{"formula": "AlB2N3", "sg": "I-4m2", "xc": "PET-MAD-S 1.6 (machine-learned potential)", "bulk modulus B [GPa]": 297}
{"formula": "diamond (C)", "case": "uniaxially strained by +1.6% along [001]", "xc": "DFT (PBEsol)", "computed electronic band gap [eV]": 3.78, "expt.": "unstrained C (diamond, Fd-3m): band gap = 5.3 eV (300 K)"}
{"formula": "wurtzite ZnTe", "sg": "P63mc", "xc": "PET-OMAD-S (machine-learned potential)", "elastic stiffness c44 [GPa]": 19.92, "Poisson's ratio (Voigt–Reuss–Hill average)": 0.292, "longitudinal sound velocity vl (polycrystalline) [km/s]": 3.723, "transverse elastic wave velocity in the polycrystal [km/s]": 2.016, "elastic-constant Debye temperature TD [K]": 220.5, "expt.": "ZnTe (F-43m): Poisson's ratio = 0.31, longitudinal speed of sound = 3.8 km/s (298 K), Debye temperature = 223 K"}
{"formula": "hexagonal close-packed Lu", "case": "at 4 GPa", "xc": "DFT (r2SCAN)", "ρ0λ along c [10⁻¹⁶ Ω m²]": 5.704}